| Formula | Space group | System | Theory | Remark | Energy of substitution [eV] |
|---|---|---|---|---|---|
| LaCu2BiO2Te2 | P4mm | Mg substituting for Bi, 1 in 4 | DFT (r2SCAN) | - | -2.66 |
| triclinic Pb2SnS2Se | No. 1 | P incorporated on the Se sublattice (PSe) (next to 3 Pb and 3 Sn), on 1 of 6 sublattice sites | r²SCAN+rVV10+SOC | doubtful: it includes the strain energy of another functional's geometry | 1.27 |
| tetragonal LaSc3Zn4 | No. 123 | Ta incorporated on the Sc sublattice (TaSc) (site 2 of 3), on 1 of 12 sublattice sites | r²SCAN+D3(BJ) | - | 2.01 |
| monoclinic MgHf5Ir6 | No. 12 | Fe incorporated on the Ir sublattice (FeIr) (next to 6 Hf, 4 Ir and 2 Mg), on 1 of 12 sublattice sites | DFT (r2SCAN) | - | 1.83 |
| InGa5N2As4 | Pm | Bi substituting for As (site 3 of 4), 1 in 8 | DFT-PBEsol | - | 1.27 |
| MgYRh | Pnma | Ag substituting for Mg, 1 in 8 | MACE-MPA-0 (machine-learned potential) | - | 0.29 |
| orthorhombic Ti3NbMn4 | No. 47 | Ta incorporated on the Ti sublattice (TaTi) (14-fold site), on 1 of 12 sublattice sites | optB88-vdW | doubtful: it includes the strain energy of another functional's geometry | -0.08 |
| Ba3Hg10In | C2/m | Au substituting for Hg (10-fold site), 1 in 20 | DFT-PBEsol | - | -0.01 |
| tetragonal Ti5Te4 | No. 87 | Li incorporated on the Ti sublattice (LiTi) (7-fold site), on 1 of 15 sublattice sites | DFT-PBEsol | - | 0.38 |
| triclinic ordered Sn3SbTe0.5Se1.5 | No. 2 | Cl incorporated on the Se sublattice (ClSe) (site 2 of 2), on 1 of 9 sublattice sites | r²SCAN+rVV10+SOC | doubtful: it includes the strain energy of another functional's geometry | -0.73 |
| hexagonal Ba5Ga5Sn | No. 187 | Hg incorporated on the Ga sublattice (HgGa) (3-fold site), on 1 of 20 sublattice sites | SevenNet-0 (machine-learned potential) | - | 0.20 |
| monoclinic Pt4Pd3Al | No. 12 | Cd incorporated on the Al sublattice (CdAl), on 1 of 4 sublattice sites | MACE-MPA-0 (machine-learned potential) | - | 2.01 |
| orthorhombic CdSnPAs | No. 24 | Si incorporated on the As sublattice (SiAs), on 1 of 10 sublattice sites | PET-OMat-S (machine-learned potential) | - | 1.16 |
| beta-Al2TiO5 | - | Sn incorporated on the Al sublattice (SnAl), on 1 of 12 sublattice sites | DFT (r2SCAN) | doubtful | 5.83 |
| Cu2ZnSnS4 | I-4 | Si substituting for Zn, 1 in 4 | r²SCAN+rVV10 | doubtful: it includes the strain energy of another functional's geometry | 2.61 |
| tetragonal PdNi4AlP | No. 123 | Ga incorporated on the Al sublattice (GaAl), on 1 of 4 sublattice sites | MACE-MPA-0 (machine-learned potential) | - | 0.55 |
| tetragonal MgRh2Al | No. 123 | In incorporated on the Mg sublattice (InMg), on 1 of 8 sublattice sites | DFT (LDA) | doubtful: it includes the strain energy of another functional's geometry | -0.16 |
| Ge11Si5 | P1 | As substituting for Ge (site 1 of 11), 1 in 44 | DFT-PBEsol | doubtful | 0.47 |
| monoclinic HfZr5TiN7 | No. 8 | O incorporated on the N sublattice (ON) (site 6 of 7), on 1 of 21 sublattice sites | DFT (LDA) | doubtful: it includes the strain energy of another functional's geometry | -1.20 |
| Ta6Co7 μ phase | - | Ni incorporated on the Co sublattice (NiCo) (6-fold site), on 1 of 28 sublattice sites | DFT (r2SCAN) | - | -0.27 |
| HfZrTi4N6 | P3m1 | F substituting for N (site 2 of 6), 1 in 24 | r²SCAN+D3(BJ) | - | 0.65 |
| xifengite (Fe5Si3) | - | Ni incorporated on the Si sublattice (NiSi), on 1 of 12 sublattice sites | DFT-PBEsol | - | 1.90 |
| tetragonal MnFeRh4Al2 | No. 123 | Co incorporated on the Mn sublattice (CoMn), on 1 of 4 sublattice sites | SevenNet-0 (machine-learned potential) | - | 0.55 |
| cubic TiRhCoSn | No. 216 | In incorporated on the Sn sublattice (InSn), on 1 of 8 sublattice sites | DFT (r2SCAN) | not the ground state | 0.16 |
| orthorhombic MnFe5PtPd | No. 38 | Ag incorporated on the Pd sublattice (AgPd), on 1 of 4 sublattice sites | r²SCAN+rVV10 | doubtful: it includes the strain energy of another functional's geometry | 1.35 |
| cubic perovskite BaNbO3 | - | W incorporated on the Nb sublattice (WNb), on 1 of 7 sublattice sites | BEEF-vdW | doubtful: it includes the strain energy of another functional's geometry | 2.60 |
| IrRhNiAl3 | P3m1 | Hg substituting for Al (next to 3 Ir, 2 Ni and 3 Rh), 1 in 18 | DFT-PBEsol | doubtful | 2.81 |
| monoclinic Co2Pd3Ni | No. 8 | Ga incorporated on the Ni sublattice (GaNi), on 1 of 6 sublattice sites | DFT-PBEsol | - | -1.29 |
| La4AgGa | P4/mcc | Hf substituting for La, 1 in 16 | DFT (r2SCAN) | - | 0.95 |
| 4H(a)-TaSe2 | - | Sb incorporated on the Ta sublattice (SbTa) (site 1 of 3), on 1 of 12 sublattice sites | HSE06+D3(BJ) | doubtful: it includes the strain energy of another functional's geometry | 4.00 |
| LiNbO3-type ZnTiO3 | No. 161 | Ta incorporated on the Ti sublattice (TaTi), on 1 of 14 sublattice sites | r²SCAN+D3(BJ) | - | 1.49 |
| orthorhombic Ba2SrO3 | No. 70 | N incorporated on the O sublattice (NO) (site 1 of 2), on 1 of 12 sublattice sites | MACE-MPA-0 (machine-learned potential) | - | 5.09 |